Calculated properties

Task: estimate the r2SCAN result for the Σ11 (332)[1-10] symmetric tilt grain boundary in diamond-cubic C (remark: from thin grains and few k-points, so it can be tenths of an eV off).
Answer: calculated bandgap 4.40 eV

Task: estimate the r2SCAN result for the Σ3 (11-1)_1/(-1-15)_2 ATGB (rotation axis [1-10]) in diamond-cubic Ge (remark: from thin grains and few k-points, so it can be tenths of an eV off; may depend on the cell's size).
Answer: calculated bandgap 0.50 eV

Q: What does HSE06 on r²SCAN geometries give for an ordered substitutional alloy with B occupying 1/8 of the Al sites in AlN (#186) (wurtzite, charge-neutral Al7BN8 supercell, space group P3m1, uniaxial tension along [0001], other stress components relaxed) (remark: on a coarse k-mesh that may miss the band edges)?
A: The energy gap Eg at the strain where the r2SCAN stress is largest (top of the filled states to bottom of the empty states, vanishing if the solute adds free electrons or holes) is 4.83 eV.

Task: estimate the r2SCAN result for ZnO (#186) (wurtzite phase, under pure shear stress on the (10-10) plane in the [-12-10] direction) (remark: on a k-mesh that may miss the band edges).
Answer: calculated band-gap energy under 17.5% shear deformation 1.16 eV, calculated band-gap energy under 21% shear deformation 1.20 eV, calculated band-gap energy under 24.5% shear deformation 1.27 eV, calculated band-gap energy under 26.2% shear deformation 1.28 eV and calculated band-gap energy under 28% shear deformation 1.30 eV

Q: What does r2SCAN give for an ordered alloy with O on 1 of 16 Si sites in Si (Fd-3m) (neutral Si15O cell of symmetry Imm2, in shear on (111) along [11-2], other stresses relaxed) (remark: the cell distorts with no load, and only one orientation of that was followed; on a k-mesh that may miss the band edges)?
A: The calculated energy gap between the highest occupied and lowest unoccupied states at 0% shear strain (vanishing if the guest species supplies carriers) is 1.12 eV, the calculated energy gap between the highest occupied and lowest unoccupied states at 1.4% shear strain (vanishing if the guest species supplies carriers) is 1.09 eV, the calculated energy gap between the highest occupied and lowest unoccupied states at 3.5% shear strain (vanishing if the guest species supplies carriers) is 0.97 eV, the calculated energy gap between the highest occupied and lowest unoccupied states at 7% shear strain (vanishing if the guest species supplies carriers) is 0.73 eV, the calculated energy gap between the highest occupied and lowest unoccupied states at 10.5% shear strain (vanishing if the guest species supplies carriers) is 0.47 eV and the calculated energy gap between the highest occupied and lowest unoccupied states at 14% shear strain (vanishing if the guest species supplies carriers) is 0.27 eV.

Q: What does PBEsol on rescaled r²SCAN geometries give for a free-standing [100] NW (diameter 0.64 nm) of PtSi (#62) (modeled as a periodic Pt6Si6 cell of 12 atoms) (remark: partly reconstructed from the ideal cut)?
A: The calculated band gap is 0.31 eV.
Experimentally, undoped PtSi (B31, Pnma) has a band gap of 0 eV (a metal, no gap).

Q: What does HSE06 on r²SCAN geometries give for SiC (#186) (4H, (0001)[1-100] shear, all other stress components relaxed) (remark: on a coarse k-mesh that may miss the band edges)?
A: The band gap at the r2SCAN maximum stress is 0.29 eV.

Task: estimate the dielectric-dependent range-separated hybrid r²SCAN result for free-standing monolayer 1T-ZrS2.
Answer: calculated bandgap 2.86 eV